Computed values

compound & space group & method & shear elastic modulus [GPa] & Young's modulus [GPa] \\
\hline
Lu2Y2C3 & I213 & r2SCAN+rVV10 & 37 & 98 \\
MnCrHfO7 & P-3 & r2SCAN meta-GGA & 37 & 86 \\
WMn4Pb4 & #12 & r2SCAN meta-GGA & 11 & 32 \\
Mn2FeH6 & #225 & r2SCAN meta-GGA & 59 & 145 \\